| Compound | Symmetry | Method | Result |
|---|---|---|---|
| YRh<sub>2</sub>PtB | P4/mmm | DFT-r2SCAN | square root of the c-axis mean-square displacement (MSD) of Y at 298 K 0.076 Å; rms displacement of Y perpendicular to c at 298 K 0.071 Å; square root of the c-axis mean-square displacement (MSD) of Rh at 298 K 0.079 Å; rms displacement of Rh perpendicular to c at 298 K 0.068 Å; square root of the c-axis mean-square displacement (MSD) of Pt at 298 K 0.059 Å; rms displacement of Pt perpendicular to c at 298 K 0.083 Å |
| beta-Na<sub>2</sub>CuP<sub>2</sub>O<sub>7</sub> | - | DFT-r2SCAN | r.m.s. amplitude of vibration of phosphorus parallel to the a axis at 298 K 0.086 Å; u<sub>rms</sub>(P) along b at 298 K 0.084 Å; square root of the c-axis mean-square displacement (MSD) of P at 298 K 0.090 Å; r.m.s. amplitude of vibration of oxygen parallel to the a axis at 298 K 0.108 Å; u<sub>rms</sub>(O) along b at 298 K 0.118 Å; square root of the c-axis mean-square displacement (MSD) of O at 298 K 0.122 Å |
| Y<sub>2</sub>MnScS<sub>6</sub> | P2<sub>1</sub>/c | DFT-r2SCAN | r.m.s. amplitude of vibration of scandium parallel to the a axis at 298 K 0.089 Å; u<sub>rms</sub>(Sc) along b at 298 K 0.091 Å; square root of the c-axis mean-square displacement (MSD) of Sc at 298 K 0.091 Å; r.m.s. amplitude of vibration of sulfur parallel to the a axis at 298 K 0.092 Å; u<sub>rms</sub>(S) along b at 298 K 0.090 Å; square root of the c-axis mean-square displacement (MSD) of S at 298 K 0.097 Å |
| C<sub>2</sub>H<sub>6</sub>MnO<sub>6</sub>P<sub>2</sub> | P-1 | r²SCAN+rVV10 | r.m.s. amplitude of vibration of manganese parallel to the a axis at 298 K 0.094 Å; u<sub>rms</sub>(Mn) along b at 298 K 0.092 Å; square root of the c-axis mean-square displacement (MSD) of Mn at 298 K 0.098 Å; r.m.s. amplitude of vibration of hydrogen parallel to the a axis at 298 K 0.175 Å; u<sub>rms</sub>(H) along b at 298 K 0.184 Å; square root of the c-axis mean-square displacement (MSD) of H at 298 K 0.174 Å |
| ThHTeI | R3m | r²SCAN+rVV10 | square root of the c-axis mean-square displacement (MSD) of I at 298 K 0.107 Å; rms displacement of I perpendicular to c at 298 K 0.111 Å |
| Cs2BeF4 | Pnma | DFT-r2SCAN | r.m.s. amplitude of vibration of cesium parallel to the a axis at 298 K 0.142 Å; u<sub>rms</sub>(Cs) along b at 298 K 0.140 Å; square root of the c-axis mean-square displacement (MSD) of Cs at 298 K 0.141 Å; r.m.s. amplitude of vibration of beryllium parallel to the a axis at 298 K 0.127 Å; u<sub>rms</sub>(Be) along b at 298 K 0.125 Å; square root of the c-axis mean-square displacement (MSD) of Be at 298 K 0.125 Å |
| Cu<sub>2</sub>CdSnTe<sub>3</sub>Se | Cm | r²SCAN+rVV10 | r.m.s. amplitude of vibration of copper parallel to the a axis at 298 K 0.140 Å; u<sub>rms</sub>(Cu) along b at 298 K 0.139 Å; square root of the c-axis mean-square displacement (MSD) of Cu at 298 K 0.148 Å; r.m.s. amplitude of vibration of cadmium parallel to the a axis at 298 K 0.140 Å; u<sub>rms</sub>(Cd) along b at 298 K 0.137 Å; square root of the c-axis mean-square displacement (MSD) of Cd at 298 K 0.142 Å |
| Bi<sub>2</sub>MgHfO<sub>6</sub> | R3 | DFT-r2SCAN | square root of the c-axis mean-square displacement (MSD) of Bi at 298 K 0.081 Å; rms displacement of Bi perpendicular to c at 298 K 0.092 Å; square root of the c-axis mean-square displacement (MSD) of Mg at 298 K 0.085 Å; rms displacement of Mg perpendicular to c at 298 K 0.080 Å; square root of the c-axis mean-square displacement (MSD) of Hf at 298 K 0.075 Å; rms displacement of Hf perpendicular to c at 298 K 0.073 Å |
| Ca<sub>2</sub>MnN<sub>3</sub> | C2/c | DFT-r2SCAN | r.m.s. amplitude of vibration of calcium parallel to the a axis at 298 K 0.108 Å; u<sub>rms</sub>(Ca) along b at 298 K 0.078 Å; square root of the c-axis mean-square displacement (MSD) of Ca at 298 K 0.077 Å; r.m.s. amplitude of vibration of manganese parallel to the a axis at 298 K 0.068 Å; u<sub>rms</sub>(Mn) along b at 298 K 0.065 Å; square root of the c-axis mean-square displacement (MSD) of Mn at 298 K 0.061 Å |
| NiAl<sub>2</sub>GeO<sub>6</sub> | R3 | r²SCAN+U | square root of the c-axis mean-square displacement (MSD) of O at 298 K 0.063 Å; rms displacement of O perpendicular to c at 298 K 0.059 Å |
| Li<sub>2</sub>CeN<sub>2</sub> | P-3m1 | DFT-r2SCAN | square root of the c-axis mean-square displacement (MSD) of Li at 298 K 0.096 Å; rms displacement of Li perpendicular to c at 298 K 0.128 Å; square root of the c-axis mean-square displacement (MSD) of Ce at 298 K 0.079 Å; rms displacement of Ce perpendicular to c at 298 K 0.057 Å; square root of the c-axis mean-square displacement (MSD) of N at 298 K 0.077 Å; rms displacement of N perpendicular to c at 298 K 0.085 Å |
| BaSrSi | Pnma | DFT-r2SCAN | r.m.s. amplitude of vibration of barium parallel to the a axis at 298 K 0.136 Å; u<sub>rms</sub>(Ba) along b at 298 K 0.152 Å; square root of the c-axis mean-square displacement (MSD) of Ba at 298 K 0.138 Å; r.m.s. amplitude of vibration of strontium parallel to the a axis at 298 K 0.131 Å; u<sub>rms</sub>(Sr) along b at 298 K 0.116 Å; square root of the c-axis mean-square displacement (MSD) of Sr at 298 K 0.123 Å |